2H-aluminum phosphide, -1% (0001) biaxial strain by hybrid DFT (HSE06) → calculated smallest direct gap 3.482 eV; vs lab value: unstrained AlP (zincblende, F-43m): smallest direct gap 3.62 eV (298 K)
tetragonal Pd$_{2}$PtMg (space group P4/mmm), +1% (001) biaxial strain by hybrid DFT (HSE06) → density of states within about 0.2 eV of the Fermi level 0.600 states/eV per atom, mean Fermi velocity 5.231 10⁵ m/s, energy relative to the unstrained cell 1.007 meV/atom, mean in-plane stress, positive in tension 1.009 GPa